DFT results

r2SCAN on HSE06 geometries predicts that a Pd-for-Al substitution in wurtzite AlN (P6$_{3}$mc, no. 186) (charge +2, spin 1/2, about Cs symmetry, nucleus: Al with 4 N at 1.86 to 1.90 Å, 3.21 Å from the atom with the most spin, mean of 2 alike) has a quadrupole coupling eQVzz/h of ²⁷Al of 5.10 MHz and a net spin on the atom (in its Voronoi cell) of 0.008 electrons.